[DFT-r2SCAN] orthorhombic Bi3NbO7 in C2221, orthorhombic, (010) surface plane: surface energy = 0.51 J m⁻²
[r²SCAN+rVV10] monoclinic Sn4(CO3)Cl6·H2O in P21/m, monoclinic: net spin moment = 0.00 μB per atom
[DFT-r2SCAN] orthorhombic Sm3Pd7Ga4 in Immm, orthorhombic, (112) surface plane: non-dissociative CH4 adsorption energy with the r2SCAN functional = -0.28 eV
[DFT-HSE06] monoclinic neodymium orthoantimonate (NdSbO4) in P21/c, monoclinic: formation enthalpy = -2.39 eV atom⁻¹
[DFT-HSE06] trigonal SrCa2O3 in P-3m1, trigonal: computed min. direct gap = 5.32 eV, density ρ = 4.02 g/cm^3, formation energy ΔEcp relative to the most competing phases = 24 meV/atom
[DFT-HSE06] monoclinic Dy2CuGe2O8 in Cm, monoclinic (remark: 4f levels left out): computed min. direct gap = 4.08 eV
[DFT-HSE06] BaSr2(AsO4)2 in R-3m: computed band gap Eg = 6.14 eV
[r²SCAN+rVV10] tetragonal Sc5Cu4Ag in P4/mmm, tetragonal, (110) surface plane: surface energy = 1.56 J m⁻²
[G0W0@r²SCAN] tetragonal BeInAlTe4 in I-4, tetragonal, against: ZnTe: computed Eg^G₀W₀ = 2.12 eV
[DFT-r2SCAN] Ti3Al5 in Pmmm: shear elastic modulus = 87 GPa, elastic modulus = 210 GPa
[DFT-HSE06] monoclinic SrV3O8 in C2/m, monoclinic: volume = 14.2 Å³ per atom
[DFT-r2SCAN] TiV2B in Cmcm, no spin: volume = 12.2 Å³ per atom
[r²SCAN+rVV10] chalcopyrite TlCuSe2: computed band gap Eg = 0.00 eV
[r²SCAN+rVV10] monoclinic Co2PtNb4Se12 in C2/m, monoclinic: density ρ = 6.69 g/cm^3, formation energy ΔEcp relative to the most competing phases = -2 meV/atom, atomisation energy per atom = 4.77 eV atom⁻¹, density of states at the Fermi energy = 0.15 per eV per atom
[a search for surface states (r²SCAN+rVV10)] CdIn4Sb4S in Imm2 (remark: may differ on a face or cut of like energy; a narrow gap among heavy atoms, without spin-orbit coupling): computed energy range of the band gap covered by surface states = 0.00 eV, computed in-gap extent of occupied surface states above the bulk VBM = 0.00 eV, computed in-gap extent of unoccupied surface states below the bulk CBM = 0.00 eV
[DFT-r2SCAN] monoclinic Hf6N5 in C2/m, monoclinic: volume = 12.6 Å³ per atom